DD-PBE0 on HSE06 geometries gives a La–Lu defect pair (La_Hf–Lu_Hf) in baddeleyite-type HfO2 (charge -1, spin 1/2, about C1 symmetry, nucleus: Lu with 7 O at 2.13 to 2.47 Å, part of the defect, 2.14 Å from the atom with the most spin) (remark: this charge is never the stable one; the isotropic part lacks core polarization) an isotropic ¹⁷⁵Lu hyperfine coupling a of -54.5 MHz and an axial ¹⁷⁵Lu hyperfine coupling b (A∥ = a + 2b) of 3.40 MHz.